Computed values

Task: estimate the r2SCAN result for a Zn atom (bonded to 5 O at 1.97 to 2.14 Å) in a-InGaZnO (In:Ga:Zn = 2:2:1) (quenched structure 1, no defects) (remark: such values missed their lab check; a learned potential made the glass).
Answer: ⁶⁷Zn quadrupolar coupling constant C_Q 9.1 MHz and quadrupolar asymmetry parameter ηQ 0.35

Task: estimate the HSE06 on r2SCAN geometries result for a Zn atom (bonded to 4 O; 3.53 Å from the defect) at an O vacancy holding two H (charge 0; as two H on metals; the missing O was bonded to 2 In and 1 Zn; nearest metals In at 2.0 Å, Zn at 2.1 Å, In at 2.1 Å, Zn at 3.6 Å and Zn at 3.6 Å) in a-InGaZnO4 at a low density of 5.53 g/cm³ (remark: such values missed their lab check; a learned potential made the glass).
Answer: ⁶⁷Zn quadrupolar coupling constant C_Q 36.5 MHz

Task: estimate the LAK on r2SCAN geometries result for a Zn atom (bonded to 4 O; 3.50 Å from the defect) at an O vacancy (charge 0; the missing O was bonded to 1 In and 2 Ga; nearest metals Ga at 1.2 Å, In at 1.9 Å, Ga at 2.1 Å, Ga at 3.3 Å and Zn at 3.4 Å) in a-InGaZnO (In:Ga:Zn = 2:1:2) (remark: such values missed their lab check; a learned potential made the glass; it may ionize in a larger cell).
Answer: ⁶⁷Zn quadrupolar coupling constant C_Q 16.0 MHz

Task: estimate the HSE06 on r2SCAN geometries result for a Zn atom (bonded to 4 O; 3.71 Å from the defect) at an O vacancy (charge +2; the missing O was bonded to 2 In and 1 Ga; nearest metals In at 2.2 Å, Ga at 2.5 Å, Zn at 3.2 Å, Zn at 3.3 Å and In at 3.3 Å) in amorphous In-Ga-Zn oxide (In:Ga:Zn = 5:1:6) (remark: such values missed their lab check; a learned potential made the glass; includes a lasting rearrangement of the glass).
Answer: ⁶⁷Zn quadrupolar coupling constant C_Q 22.4 MHz

Task: estimate the r2SCAN result for a Zn atom (bonded to 4 O; 3.52 Å from the defect) at interstitial H (charge -1; as a hydroxyl; nearest metals Zn at 2.4 Å, Zn at 2.5 Å, In at 2.6 Å, In at 2.6 Å and In at 2.8 Å) in a-InZnO (In:Zn = 1:2) (remark: such values missed their lab check; a learned potential made the glass; it may ionize in a larger cell; metals trap two of the electrons, and in HSE06 such forms are almost never as stable as charge +1; includes a lasting rearrangement of the glass).
Answer: ⁶⁷Zn quadrupolar coupling constant C_Q 13.8 MHz and quadrupolar asymmetry parameter ηQ 0.70

Q: What does HSE06 on r2SCAN geometries give for a Zn atom (bonded to 4 O and 1 H; to 5 O without the defect; 1.85 Å from the defect) at an O vacancy holding one H (charge -1; as H on metal; the missing O was bonded to 3 Ga and 1 Zn; nearest metals Ga at 2.0 Å, Ga at 2.2 Å, Ga at 2.4 Å, Zn at 2.4 Å and Ga at 3.0 Å) in a-InGaZnO (In:Ga:Zn = 1:3:2) (remark: such values missed their lab check; a learned potential made the glass; it may ionize in a larger cell; metals trap two of the electrons, and in HSE06 such forms are almost never as stable as charge +1; includes a lasting rearrangement of the glass)?
A: The ⁶⁷Zn quadrupolar coupling constant C_Q is 23.6 MHz.

Q: What does LAK on r2SCAN geometries give for a Zn atom (bonded to 3 O and 1 H; to 4 O without the defect; 1.77 Å from the defect) at an O vacancy holding one H (charge -1; as H on metal; the missing O was bonded to 1 In, 1 Ga and 2 Zn; nearest metals Ga at 1.9 Å, Zn at 2.0 Å, Zn at 2.3 Å, In at 2.9 Å and Zn at 3.5 Å) in amorphous In-Ga-Zn oxide (In:Ga:Zn = 1:3:6) (remark: such values missed their lab check; a learned potential made the glass; it may ionize in a larger cell; metals trap two of the electrons, and in HSE06 such forms are almost never as stable as charge +1)?
A: The ⁶⁷Zn quadrupolar coupling constant C_Q is -27.2 MHz.

Q: What does HSE06 on r2SCAN geometries give for a Zn atom (bonded to 4 O; 3.73 Å from the defect) at an O vacancy (charge +2; the missing O was bonded to 1 In and 3 Zn; nearest metals In at 2.1 Å, Zn at 2.3 Å, Zn at 2.7 Å, Zn at 3.1 Å and Zn at 3.2 Å) in a-InZnO (In:Zn = 1:3) (remark: such values missed their lab check; a learned potential made the glass)?
A: The ⁶⁷Zn quadrupolar coupling constant C_Q is 26.3 MHz.

Q: What does r2SCAN give for a Zn atom (bonded to 4 O; 3.73 Å from the defect) at an O vacancy holding one H (charge -1; as H on metal; the missing O was bonded to 4 In; nearest metals In at 1.9 Å, In at 2.4 Å, In at 2.7 Å, In at 2.9 Å and In at 3.5 Å) in a-InGaZnO (In:Ga:Zn = 2:1:1) (remark: such values missed their lab check; a learned potential made the glass; it may ionize in a larger cell; metals trap two of the electrons, and in HSE06 such forms are almost never as stable as charge +1)?
A: The ⁶⁷Zn quadrupolar coupling constant C_Q is 20.5 MHz and the quadrupolar asymmetry parameter ηQ is 0.67.

Task: estimate the HSE06 on r2SCAN geometries result for a Zn atom (bonded to 4 O; 3.85 Å from the defect) at interstitial H (charge -1; as H on metal; nearest metals Zn at 1.7 Å, Zn at 1.9 Å, In at 2.2 Å, Zn at 2.7 Å and Ga at 3.5 Å) in amorphous In-Ga-Zn oxide (In:Ga:Zn = 1:1:2) (remark: such values missed their lab check; a learned potential made the glass; usually not the lowest form at this charge; the sign means little, as η is near 1).
Answer: ⁶⁷Zn quadrupolar coupling constant C_Q -30.3 MHz

Q: What does r2SCAN give for a Zn atom (bonded to 3 O; to 4 O without the defect; 2.46 Å from the defect) at an O vacancy (charge +2; the missing O was bonded to 1 In and 3 Zn; nearest metals In at 2.0 Å, Zn at 2.4 Å, Zn at 2.4 Å, Zn at 2.5 Å and Zn at 3.1 Å) in a-InGaZnO (In:Ga:Zn = 1:1:4) (remark: such values missed their lab check; a learned potential made the glass)?
A: The ⁶⁷Zn quadrupolar coupling constant C_Q is 52.0 MHz and the quadrupolar asymmetry parameter ηQ is 0.45.

Q: What does r2SCAN give for a Zn atom (bonded to 4 O at 1.88 to 2.17 Å) in a-GaZnO (Ga:Zn = 1:2) (quenched structure 2, no defects) (remark: such values missed their lab check; a learned potential made the glass)?
A: The ⁶⁷Zn quadrupolar coupling constant C_Q is 26.7 MHz and the quadrupolar asymmetry parameter ηQ is 0.69.

Q: What does r2SCAN give for a Zn atom (bonded to 4 O; 3.55 Å from the defect) at an O vacancy holding one H (charge -1; as H on metal; the missing O was bonded to 3 Ga; nearest metals Ga at 1.8 Å, Ga at 1.9 Å, Ga at 2.3 Å, Zn at 3.1 Å and Zn at 3.2 Å) in a-GaZnO (Ga:Zn = 1:1) (remark: such values missed their lab check; a learned potential made the glass; metals trap two of the electrons, and in HSE06 such forms are almost never as stable as charge +1)?
A: The ⁶⁷Zn quadrupolar coupling constant C_Q is 17.3 MHz and the quadrupolar asymmetry parameter ηQ is 0.60.

Task: estimate the r2SCAN with semicore states result for a Zn atom (bonded to 4 O at 1.88 to 2.07 Å) in a-GaZnO (Ga:Zn = 1:5) (quenched structure 2, no defects) (remark: such values missed their lab check; a learned potential made the glass).
Answer: ⁶⁷Zn quadrupolar coupling constant C_Q -16.4 MHz

Task: estimate the r2SCAN result for a Zn atom (bonded to 4 O at 1.88 to 2.09 Å) in a-InGaZnO (In:Ga:Zn = 2:1:3) (quenched structure 2, no defects) (remark: such values missed their lab check; a learned potential made the glass).
Answer: ⁶⁷Zn quadrupolar coupling constant C_Q -24.7 MHz and quadrupolar asymmetry parameter ηQ 0.83

Q: What does LAK on r2SCAN geometries give for a Zn atom (bonded to 4 O; 3.69 Å from the defect) at an O vacancy holding one H (charge +1; as H on metal; the missing O was bonded to 2 In and 2 Zn; nearest metals Zn at 1.7 Å, In at 2.5 Å, In at 2.7 Å, Zn at 2.8 Å and Ga at 3.1 Å) in a-InGaZnO (In:Ga:Zn = 5:1:3) (remark: such values missed their lab check; a learned potential made the glass; includes a lasting rearrangement of the glass)?
A: The ⁶⁷Zn quadrupolar coupling constant C_Q is -26.8 MHz.

Q: What does LAK on r2SCAN geometries give for a Zn atom (bonded to 4 O; 3.22 Å from the defect) at interstitial H (charge -1; as H on metal; nearest metals Zn at 1.7 Å, In at 1.9 Å, Zn at 2.5 Å, Zn at 3.2 Å and In at 3.3 Å) in a-InZnO (In:Zn = 1:1) (remark: such values missed their lab check; a learned potential made the glass; usually not the lowest form at this charge)?
A: The ⁶⁷Zn quadrupolar coupling constant C_Q is 32.2 MHz.

Task: estimate the r2SCAN result for a Zn atom (bonded to 4 O at 1.88 to 2.10 Å) in a-InGaZnO (In:Ga:Zn = 3:1:2) (quenched structure 6, no defects) (remark: such values missed their lab check; a learned potential made the glass).
Answer: ⁶⁷Zn quadrupolar coupling constant C_Q -21.0 MHz and quadrupolar asymmetry parameter ηQ 0.62